Simulation summary

orthorhombic Y-Rh-Zn compound YRhZn (Cmcm, #63); DFT-r2SCAN; interband ε2 (3 eV): 15; interband ε2 (5 eV): 6.1
La4FeSn (Immm); DFT-r2SCAN; calculated band gap with spin-orbit coupling: 0.00 eV
monoclinic Co-Rh-Pt compound Co₂Rh₄Pt₃ (C2/m, #12); DFT-r2SCAN; volume: 13.8 Å³ per atom
Zr2PdCu3In2 (P-4m2); DFT-r2SCAN; field gradient Vzz (Zr): -2.08 ×10²¹ V/m²; field gradient's asymmetry (Zr): 1; quadrupole coupling size (Zr): 8.85 MHz; highest NQR line (Zr): 2.34 MHz; field gradient Vzz (Pd): -0.43 ×10²¹ V/m²; field gradient's asymmetry (Pd): 0.00